## GePoS (P21/m)
HSE06 hybrid DFT results
remark: doubtful: it includes the strain energy of another functional's geometry
formation energy: 0.07 eV per atom

## Cs2AuCuTeSe (C2/m), 2:2 superlattice
PET-OMat-S+D3(BJ) (machine-learned potential) results
formation energy: -0.62 eV per atom

## Rb2CuAuC4 (P4/mmm), 3:3 superlattice
DFT (PBEsol) results
formation energy: 0.31 eV per atom

## ScCoB2 (Amm2)
HSE06 hybrid DFT results
remark: doubtful: it relaxed to a cell whose proportions differ from the given one's by over 8%
mean atomic volume: 11.6 A^3/atom

## Co2Pt (Pnma)
r2SCAN meta-GGA results
total magnetic moment per atom: 1.40 μB/atom

## ZrTiSeTe3 (Pm)
HSE06+D3(BJ) results
remark: doubtful: it includes the strain energy of another functional's geometry
formation energy: -1.01 eV per atom

## Cs2BaSrSb2 (Pccm), 1:1 superlattice
DFT-LDA results
effective mass of electrons: 0.20 m_0

## AgIn3As2Se2 (P-4m2)
PET-OMAD-S (machine-learned potential) results
G_Hill: 19.15 GPa
Hill-averaged Young's modulus: 51.19 GPa
C11: 84.47 GPa
C12: 29.45 GPa
C13: 44.01 GPa
C33: 66.61 GPa

## MgAuB4 (P6/mmm), 1:1 superlattice
r2SCAN meta-GGA results
remark: doubtful
c lattice constant: 7.286 Å
average bond length from Au to its 12 closest atoms: 2.646 Å

## W3Ge (Pm-3n)
DFT-LDA results
DOS near EF (about ±0.4 eV): 0.478 states/eV per atom

## LiCu3 (I4/mmm)
HSE03+SOC results
calculated band-gap energy: 0.00 eV

## Y2Co3RuSi4 (P-4m2)
HSE06 hybrid DFT results
remark: doubtful: it includes the strain energy of another functional's geometry
formation energy: -0.78 eV per atom

## MoTe2F (R-3m)
PBEsol+DMFT results
long-time d-shell moment in the paramagnet (maximum over sites): 0.175 μB
largest instantaneous d-shell magnetic moment: 1.833 μB
effective mass enhancement: 1.113

## Pb2Bi2S5, two-dimensional structure, 2L, θ = 180°, S atop S
r2SCAN+rVV10 results
calculated band-gap energy: 1.14 eV

## CsSbS2 (R3m)
DFT (PBEsol) results
formation energy: -0.70 eV per atom

## LiTlCl4 (C2/m)
DFT-LDA results
mean atomic volume: 22.2 A^3/atom

## TiHfCN (C2/m)
DFT-LDA results
DOS near EF (about ±0.4 eV): 0.309 states/eV per atom

## Sr2Fe2Bi2N (C2/m)
HSE06 hybrid DFT results
remark: not the ground state; doubtful: the cells may be in different spin or electronic states, so their differences needn't come from the stated change
DOS near EF (about ±0.4 eV): 0.285 states/eV per atom

## NbAlCo4 (F-43m), 1:1 superlattice
PBEsol+DMFT results
calculated band-gap energy: 0.00 eV

## MoCoNi3 (Cm)
HSE06 hybrid DFT results
total magnetic moment per atom: 0.49 μB/atom

## SrNiCuAu (Pc), 2 + 2 superlattice
DFT (PBEsol) results
remark: doubtful: the average over energy may be far from the value at the Fermi level itself, and can even change the other way
DOS near EF (about ±0.4 eV): 0.556 states/eV per atom

## Cu3Au-type Pd3Sn
DFT (PBEsol) results
formation energy: -0.55 eV per atom

## ZrMnCoPb (F-43m)
TM results
remark: not the ground state; doubtful: the cells may be in different spin or electronic states, so their differences needn't come from the stated change
total magnetic moment per atom: 1.06 μB/atom

## Cr2CoB2 (Immm)
RPA@r2SCAN results
formation energy: -0.34 eV per atom

## Hf2V2FeRuNi2 (Pmm2), 2:2 superlattice
DFT (PBEsol) results
calculated band-gap energy: 0.00 eV

## InAu2Bi (Amm2)
r2SCAN meta-GGA results
mean atomic volume: 23.0 A^3/atom

## Sr2AgMg (P2_1/m)
AM05 results
remark: doubtful: it includes the strain energy of another functional's geometry
formation energy: -0.11 eV per atom

## ZrVTe4 (P-3m1), 1 + 1 superlattice
BEEF-vdW results
DOS near EF (about ±0.4 eV): 0.647 states/eV per atom
spin polarization ratio near the Fermi energy: 53.42 %
highest spin moment of any atom: 1.528 μB

## WIr2 (C2/m)
HSE06 hybrid DFT results
DOS near EF (about ±0.4 eV): 0.639 states/eV per atom

## TiWCoCu (Pm)
DFT (PBEsol) results
remark: doubtful
total magnetic moment per atom: 0.03 μB/atom

## LaCeAu2Sb2Bi2 (Pmm2), 1:1 superlattice
DFT (PBEsol) results
formation energy: -0.69 eV per atom

## HfTiCr4 (Pmma), 2:2 superlattice
r2SCAN meta-GGA results
DOS near EF (about ±0.4 eV): 0.625 states/eV per atom
G_Hill: 73.06 GPa
Hill-averaged Young's modulus: 196.0 GPa
isotropic Poisson ratio (VRH): 0.341
polycrystalline longitudinal sound velocity: 5.929 km/s
polycrystalline shear wave velocity: 2.911 km/s